DFT results

CaSb2 in P21/m, (010) surface, 10.7 Å film; PBEsol (remark: doubtful: it includes the strain energy of another functional's geometry); surface energy 0.70 J/m2
monoclinic CdZn₂SSe₂ in Cm, No. 8, (010) facet, 6.1 Å film; PBE; surface energy 0.33 J/m2
orthorhombic barium monosilicide in Cmcm, No. 63, (100) facet, 12.3 Å film; LDA (remark: doubtful: it includes the strain energy of another functional's geometry); surface energy 0.91 J/m2
monoclinic InCu₃O₂ in P2, No. 3, (100) facet, 9.1 Å film; MACE-MPA-0 (machine-learned potential); surface energy 0.42 J/m2
YbTlSSe in R3m, (11-20) surface, 6.3 Å film; PBE; surface energy 0.39 J/m2
fluorite-type barium chloride, (110) facet, 15.5 Å film; r2SCAN (remark: doubtful: it includes the strain energy of another functional's geometry); surface energy 0.30 J/m2
wurtzite ZnS in P63mc, (10-10) surface, 6.7 Å film; PET-OMat-S (machine-learned potential); surface energy 0.36 J/m2
In2GaAl2As5 in R3m, (11-20) surface, 6.2 Å film; MACE-MPA-0 (machine-learned potential); surface energy 0.52 J/m2